When Zr on Al's site in wurtzite AlN in P63mc (net spin 1 μB at charge 0 and 2 μB at charge -1) is calculated with r2SCAN + one-dimensional multiphonon theory with HSE06 coupling (remark: depends on where the coupling is taken; such values missed their lab check badly, and real capture can be far faster), the direct multiphonon electron capture cross-section at 300 K, charge state 0 is 7.4e-19 cm².
We ran HISS + one-dimensional multiphonon theory with HSE06 coupling on an interstitial Ag atom in monoclinic HfO2 (N↑ − N↓ equivalent to 0 μB at q = +3 and 1 μB at q = +2) (remark: the host also self-traps holes; the repulsion is overstated; such values missed their lab check badly, and real capture can be far faster) and found that its direct MPE hole capture cross section at 300 K (initial charge +2) is 9.8e-20 cm².
We ran HSE06 + one-dimensional multiphonon theory on Nb on Si's site in alpha-quartz SiO2 in P3221 (net spin 0 μB at charge +1 and 1 μB at charge 0) (remark: the carrier changes its orbital on the way; from an extrapolated curve; other routes probably dominate; depends on where the coupling is taken; such values missed their lab check badly, and real capture can be far faster) and found that its direct multiphonon electron capture cross-section at 300 K, charge state +1 is 5.2e-17 cm², its direct multiphonon electron capture cross-section at 150 K, charge state +1 is 2.3e-17 cm², its direct multiphonon electron capture cross-section at 450 K, charge state +1 is 1.5e-16 cm², its electron capture coefficient Cn at 300 K by direct multiphonon capture, initial charge state +1 is 8.6e-10 cm³/s and its Ea of the electron capture cross section around 300 K, defect initially in charge state +1 is 0.05 eV.
We ran HSE06 + one-dimensional multiphonon theory on an interstitial Au atom in 4H-SiC in P6_3mc, #186 (total spin moment of 0 μB in the +1 charge state and 1 μB in the 0 charge state, with a metastable structure in the +1 charge state) (remark: one charge is never the lowest (negative U); from an extrapolated curve; such values missed their lab check badly, and real capture can be far faster) and found that its direct multiphonon electron capture cross-section at 300 K, charge state +1 is 3.1e-14 cm², its direct multiphonon electron capture cross-section at 150 K, charge state +1 is 3.4e-14 cm², its direct multiphonon electron capture cross-section at 450 K, charge state +1 is 3.2e-14 cm², its electron capture coefficient Cn at 300 K by direct multiphonon capture, initial charge state +1 is 6.1e-07 cm³/s and its Ea of the electron capture cross section around 300 K, defect initially in charge state +1 is 0.00 eV.
We ran HISS + one-dimensional multiphonon theory with HSE06 coupling on a vacancy of Zn next to interstitial H in InGaZnO4 in P2/m (with its cations ordered, net spin 1 μB at charge 0 and 0 μB at charge -1) (remark: one charge is never the lowest (negative U); other routes probably dominate; near or past the s-wave limit, so it only shows fast capture; such values missed their lab check badly, and real capture can be far faster) and found that its direct MPE hole capture cross section at 300 K (initial charge -1) is 1.5e-13 cm².
We ran r2SCAN + one-dimensional multiphonon theory with HSE06 coupling on a complex of Sb at a substitutional site and an interstitial Cl atom in diamond cubic Si (N↑ − N↓ equivalent to 0 μB at q = +2 and 1 μB at q = +1) (remark: one charge is never the lowest (negative U); the pair isn't bound at some charges; such values missed their lab check badly, and real capture can be far faster) and found that its direct MPE hole capture cross section at 300 K (initial charge +1) is 1e-17 cm².
When Ca on Ga's site next to a vacancy of N in wurtzite GaN in P63mc (net spin 1 μB at charge +1 and 0 μB at charge 0) is calculated with HISS + one-dimensional multiphonon theory with HSE06 coupling (remark: from an extrapolated curve; such values missed their lab check badly, and real capture can be far faster), the direct MPE hole capture cross section at 300 K (initial charge 0) is 3e-15 cm².
We ran r2SCAN + one-dimensional multiphonon theory with HSE06 coupling on a vacancy of N in β-Si3N4 in P63/m (on the N site with 3 Si neighbours at a mean 1.74 Å, net spin 1 μB at charge 0 and 0 μB at charge -1, in a metastable form at charge 0) (remark: other routes probably dominate; such values missed their lab check badly, and real capture can be far faster) and found that its direct multiphonon electron capture cross-section at 300 K, charge state 0 is 4.4e-22 cm² and its direct MPE hole capture cross section at 300 K (initial charge -1) is 9.6e-18 cm².
We ran DD-r2SCAN + one-dimensional multiphonon theory with HSE06 coupling on Re incorporated on the Zr sublattice in monoclinic ZrO2 in P2_1/c, #14 (total spin moment of 2 μB in the -1 charge state and 1 μB in the -2 charge state, with a metastable structure in the -1 charge state) (remark: one charge is never the lowest (negative U); the spin is unsure; such values missed their lab check badly, and real capture can be far faster) and found that its direct multiphonon electron capture cross-section at 300 K, charge state -1 is 5.8e-16 cm².
When Mn incorporated on the Ga sublattice in monoclinic Ga2O3 (at the Ga site with 6 O neighbors (average distance 2.00 Å), spin moment 4 μB in the 0 charge state and 5 μB in the -1 charge state) is calculated with HSE06 + one-dimensional multiphonon theory (remark: depends on where the coupling is taken; such values missed their lab check badly, and real capture can be far faster), the direct multiphonon electron capture cross-section at 300 K, charge state 0 is 7.6e-17 cm², the direct multiphonon electron capture cross-section at 150 K, charge state 0 is 6.5e-17 cm², the direct multiphonon electron capture cross-section at 450 K, charge state 0 is 8.9e-17 cm², the electron capture coefficient Cn at 300 K by direct multiphonon capture, initial charge state 0 is 1.7e-09 cm³/s and the Ea of the electron capture cross section around 300 K, defect initially in charge state 0 is 0.01 eV.
When an O vacancy defect in monoclinic HfZrO4 in Pc, #7 (O site, 2 Hf + 2 Zr neighbours at a mean 2.19 Å, net moment 1 μB at charge -1 and 0 μB at charge -2) is calculated with HISS + one-dimensional multiphonon theory with HSE06 coupling (remark: such values missed their lab check badly, and real capture can be far faster), the direct multiphonon electron capture cross-section at 300 K, charge state -1 is 8.1e-17 cm².
We ran HSE06 + one-dimensional multiphonon theory on Ru at a substitutional site in cubic C in Fd-3m, #227 (N↑ − N↓ equivalent to 1 μB at q = +1 and 0 μB at q = 0) (remark: other routes probably dominate; such values missed their lab check badly, and real capture can be far faster) and found that its direct MPE hole capture cross section at 300 K (initial charge 0) is 7.4e-21 cm², its direct MPE hole capture cross section at 150 K (initial charge 0) is 1e-20 cm², its direct MPE hole capture cross section at 450 K (initial charge 0) is 6.1e-21 cm², its direct multiphonon rate coefficient for hole capture at T = 300 K into the defect with initial charge q = 0 is 1.1e-13 cm³/s and its thermal activation energy of σp near 300 K, hole capture by the defect in charge state 0 is -0.01 eV.
We ran DD-r2SCAN + one-dimensional multiphonon theory with HSE06 coupling on Al incorporated on the Si sublattice in tetragonal HfSiO4 in I4_1/amd, #141 (N↑ − N↓ equivalent to 1 μB at q = 0 and 0 μB at q = -1) (remark: the same atoms are lower as another defect; the carrier changes its orbital on the way; from an extrapolated curve; near or past the s-wave limit, so it only shows fast capture; such values missed their lab check badly, and real capture can be far faster) and found that its direct MPE hole capture cross section at 300 K (initial charge -1) is 3.3e-12 cm².
We ran HISS + one-dimensional multiphonon theory with HSE06 coupling on Sb on Al's site in alpha-Al2O3 in R-3c (net spin 1 μB at charge -3 and 0 μB at charge -4, in a metastable form at charge -4) (remark: one charge is never the lowest (negative U); an unsure charge correction; the repulsion is overstated; depends on where the coupling is taken; such values missed their lab check badly, and real capture can be far faster) and found that its direct multiphonon electron capture cross-section at 300 K, charge state -3 is 2.7e-24 cm².
When vanadium incorporated on the In sublattice in bixbyite In2O3 (at the In site with 6 O neighbors (average distance 2.19 Å), spin moment 0 μB in the +2 charge state and 1 μB in the +1 charge state) is calculated with DD-r2SCAN + one-dimensional multiphonon theory with HSE06 coupling (remark: other routes probably dominate; such values missed their lab check badly, and real capture can be far faster), the direct multiphonon electron capture cross-section at 300 K, charge state +2 is 2.4e-17 cm².